Computed values

r2SCAN-D4//ωB97X-D3(BJ) predicts that gaseous Fe(CO)3(CNMe)⁺ (doublet, cation of: tricarbonyl(methyl isocyanide)iron) (remark: a ground state's spin is unsure) has an electronic energy of the quartet relative to the doublet of 0.50 eV.

ωB97X-D3(BJ) gives an intermediate species in the vapor-phase ligand exchange of GaF3 with AlH3 producing GaHF2 and AlH2F (singlet, both breaking and forming bonds present) an Al-F bond distance (bond that forms during the reaction) of 1.78 angstrom and an Al-F Mayer bond order (bond formed by the reaction) of 0.68.

RPBE ΔSCF on r2SCAN+rVV10 geometries gives a Si atom (bonded to 2 F, and to 2 Ni of the surface) of intact adsorbed SiF2 on clean NiAl(110) (surface coverage 1.08 nm⁻²) (remark: its lab check passed, but had no case like this) a Si 2p3/2 core-level binding energy (CLBE, Fermi-level reference, aligned to one measured peak) of 100.90 eV.

r2SCAN+rVV10 predicts that wurtzite AlN with Zn on 4.17% of the cation sites and Ta on 2.08% of the cation sites (stress-free, one quasi-random Al45Zn2TaN48 cell) (remark: the same calculation in HSE06 missed its lab check) has a calculated band gap (counting any defect levels) of 3.24 eV.

r2SCAN + Kubo-Greenwood on PBEsol geometries predicts that anti-site disordering in Cu3Al (Pmmn) (long-range order parameter S = 0.75, with 1 fully ordered and 0 fully disordered, static lattice, directionally averaged) (remark: not checked against measurements) has a residual resistivity ρ0 of 12.2 μΩ-cm.

optB88-vdW on rev-vdW-DF2 geometries predicts that an ordered monolayer of the phosphonic acid C6H7O3P (R-PO(OH)2 → RPO3* + H2, R = phenyl) on pristine (110) facet of Mo (3.58 molecules/nm², 1 per cell) (remark: not checked against measurements) has a grafting energy per molecule from the vapour onto the ungrafted surface (favourable when negative) of -3.87 eV.

BEEF-vdW on rescaled rev-vdW-DF2 geometries gives a single Al dopant replacing a host atom 0.7 Å under the Ru(10-10) surface (remark: the same calculation in rev-vdW-DF2 missed its lab check on pure metals) a reaction energy ΔE for host + Al(s) → Al-substituted host + Ru(s) of -1.54 eV and a segregation energy relative to the equivalent site 4.6 Å below the surface (negative if this site is favored) of -0.86 eV.

DFT-r2SCAN gives an O atom (bonded to 2 Ga and 2 Zn; to 1 In, 1 Ga and 1 Zn without the defect; 1.94 Å from the defect) at an O vacancy (charge +2; the missing O was bonded to 2 Ga and 1 Zn; nearest metals Zn at 1.9 Å, Ga at 2.2 Å, Zn at 2.5 Å, Zn at 2.6 Å and Ga at 2.9 Å) in amorphous 1:1:2 indium-gallium-zinc oxide (remark: not checked against measurements; a learned potential made the glass; includes a lasting rearrangement of the glass; without the cell's charged background, about 0.2 eV higher per unit of positive charge; with the core hole its sign may differ) a ΔEB(O 1s, initial state) with respect to the pristine-film O average of 0.41 eV and an O 1s BE shift (initial state only, same atom, defective minus pristine) of 0.31 eV.

DFT-HSE06 gives a Cu interstitial in 2H-MoTe2 (P63/mmc) (Δμi = 0 for all elements, relative to the elemental phases) (remark: a lower state may be missing; not converged with the cell's size; not checked against measurements) a defect formation energy ΔHD,q (q = 0, EF = EV) of 1.22 eV.

transition-state theory on rev-vdW-DF2//r2SCAN+rVV10 gives the reaction HCOOH → O2CH* + H* (by O-H scission, opening one of the surface's Si-O bonds) on SiOCH, modeled as methylated amorphous SiO2 with 2.8 Si-CH3 and 1.4 OH per nm² (1.45 nm² surface unit cell, gas-phase pressure of 10 Pa) (remark: this method missed its lab check on sticking probabilities; one patch of a glass that a learned potential made; the slab may have a lower form; with estimated vibrations) a log10 of the surface reaction rate constant relative to the adsorbed state, k in s⁻¹, T = 250 °C of -3.9.

HSE06 (partly with r2SCAN force constants) + T-matrix and Boltzmann transport gives a C dopant on a Si site in zinc blende GeSi (F-43m) (ordered structure, neutral charge state, defect concentration 1×10²⁰ cm⁻³) (remark: the same calculation in r2SCAN missed its lab check; the real, disordered material conducts heat much less well) a ⟨τph-def⁻¹⟩ at 0.5 THz (IFC perturbation only) of 0.0012 ns⁻¹, a ⟨τph-def⁻¹⟩ at 1 THz (IFC perturbation only) of 0.027 ns⁻¹, a ⟨τph-def⁻¹⟩ at 1.5 THz (IFC perturbation only) of 0.20 ns⁻¹, a ⟨τph-def⁻¹⟩ at 2 THz (IFC perturbation only) of 1.1 ns⁻¹, a ⟨τph-def⁻¹⟩ at 3 THz (IFC perturbation only) of 23 ns⁻¹ and a ⟨τph-def⁻¹⟩ at 4 THz (IFC perturbation only) of 61 ns⁻¹.

HSE06 on r2SCAN geometries gives a Ga atom (bonded to 4 O at 1.83 to 1.87 Å) in amorphous 3:2:1 indium-gallium-zinc oxide (quenched structure 1, no defects) (remark: such values missed their lab check; a learned potential made the glass) a ⁷¹Ga quadrupole coupling constant (C_Q) of -15.5 MHz.

HSE06-D3//r2SCAN+rVV10 gives InMe3 adsorbed on bare monoclinic HfO2(-111) (adsorbed as the whole molecule, 0.76 per square nanometre) (remark: not checked against measurements) a binding energy to the surface (negative if bound) of -1.65 eV.

r2SCAN with HSE06 band edges gives C on N's site in BN (F-43m) (with the pure elements as reservoirs) (remark: not checked against measurements) a formation energy with the Fermi level at midgap of 3.21 eV and a preferred defect charge q with the electron chemical potential at mid-gap of -1 e.

DFT-PBEsol gives Cu2Al3 (P-3m1) (remark: not checked against measurements) a Schottky disorder energy per formula unit, well-separated vacancies of 2.05 eV, an E_f of an antisite pair at infinite separation of 1.63 eV, a Cu Frenkel pair formation energy for well-separated defects of 0.57 eV and an Al Frenkel pair formation energy for well-separated defects of 1.87 eV.

optB88-vdW//rev-vdW-DF2 gives CFO adsorbed on the Ir(111) surface (remark: the same calculation in rev-vdW-DF2 missed its lab check) a reaction energy of formation from gaseous H2O, CH4, HF and H2 of 1.40 eV.